First-principles data

Crystal & Space group & System & Theory & Median group velocity of heat-carrying phonons along the direction of lowest thermal conductivity [km s⁻¹] & Median relaxation time τ of the heat carriers in the most thermally resistive direction [ps] \\
\hline
monoclinic Cs2Ag2ThSe4 & No. 12 & for T = 300 K & r2SCAN+rVV10 & 1.0 & 16 \\